Calculated properties

| formula | space group | case | functional | calculated band gap [eV] |
|---|---|---|---|---|
| rhombohedral CdI₆K₂Sn | #146 | +1% (0001) biaxial strain | LDA | 1.15 |
| rhombohedral BaBiSSe | #160 | in the unit cell of CaBiSeS | mBEEF | 0.00 |
| orthorhombic AlCu₃Pt | #44 | +2.25% shear deformation between [001] and [100] | r²SCAN | 0.00 |
| monoclinic HgPb₅Se₆ | #12 | - | vdW-DF | 0.51 |